ZrCl2 (zirconium dichloride) [Pnma] / HSEsol / formation energy -1.86 eV/atom [measured: ZrCl2 (phase not stated): formation enthalpy -502 kJ/mol, or -1.734 eV/atom (298.15 K)]
BaNdFe2O5 [P4/mmm] / r2SCAN+U / formation energy -2.56 eV/atom
Tl2Cd3Se4 [P42/nnm] / r2SCAN+rVV10 / formation energy -0.54 eV/atom
Pd2IrTe4 [R-3m] / r2SCAN+rVV10 / formation energy -0.30 eV/atom
Na4Hg3F13 [P-1] / r2SCAN / formation energy -1.95 eV/atom
Ca2Ge2ICl5 [P3m1] / r2SCAN / formation energy -1.79 eV/atom
NaAlH4 (sodium aluminum hydride) [C2/m] / PBE / formation energy -0.11 eV/atom [measured: NaAlH4 (I41/a): formation enthalpy -115.5 kJ/mol (298 K)]
BaCdO2 [Pnma] / PBE / formation energy -1.82 eV/atom
Sr2RuH4 [I4/mmm] / r2SCANh / formation energy -0.57 eV/atom
Y2MnO2I4 [P-4m2] / r2SCAN+rVV10 / formation energy -2.27 eV/atom
Rb2Na2CdBi2 [R-3m] / PBE / formation energy -0.29 eV/atom
Rb2TeI6 (rubidium hexaiodotellurate) [Fm-3m] / r2SCAN+rVV10 / formation energy -0.88 eV/atom
SmNi3Sn2 [P6/mmm] / PBE / formation energy -0.34 eV/atom
SiH2F2 [Fmm2] / r2SCAN+D4 / formation energy -1.68 eV/atom
CsCrF4 [P-1] / r2SCAN+U / formation energy -3.10 eV/atom
Cs4PdSn4 [P42/n] / r2SCAN / formation energy -0.39 eV/atom